AlIn5P5As (space group P3m1, no. 156), +2.4% [1-100] uniaxial strain, lateral dimensions fixed by GGA-PBEsol (remark: doubtful: the gap is so narrow that the bands may be inverted) => average electron effective mass 0.04 m₀
Hf2LaKO6 (space group Pmm2, no. 25) by GGA-PBE (remark: doubtful) => average electron effective mass 0.88 m₀
ZrHfSr2O6 (space group P4/mmm, no. 123), lattice fixed to that of Ba2HfZrO6 by GGA-PBE => average electron effective mass 0.51 m₀
GaInSc2O6 (space group R3, no. 146), (10-10) in-plane biaxial strain of -2.25%, no out-of-plane cell relaxation by GGA-PBE => average electron effective mass 0.45 m₀
Hf2SrSnO6 (space group Amm2, no. 38) by LDA (remark: doubtful) => average electron effective mass 1.23 m₀
AlBiSc2O6 (space group R3, no. 146), lattice fixed to that of Sc2InAlO6 by LDA => average electron effective mass 0.78 m₀
Pb2Cs2Cl3Br3 (space group P-4m2, no. 115) by GGA-PBEsol => average electron effective mass 0.22 m₀
Sc7AlN8 (space group Fmm2) by GGA-PBEsol => average electron effective mass 0.40 m₀
AlInCdSe4, 2D slab, lattice fixed to that of CdInAlS4 by GGA-PBE => average electron effective mass 0.16 m₀
Ge4S2SeTe (space group Pm, no. 6) by LDA => average electron effective mass 0.23 m₀
SnSi7C8 (space group Cm, no. 8) by r²SCAN (remark: doubtful) => average electron effective mass 0.35 m₀
InB2P3 (space group R3, no. 146) by GGA-PBE => average electron effective mass 0.38 m₀